Formula  Space group  Functional  Remark  E_mix (ref. NiIn2 and NiSn2, both I4/mcm) [meV/atom]
Sn7InNi4  Amm2  r2SCAN  doubtful  -12.98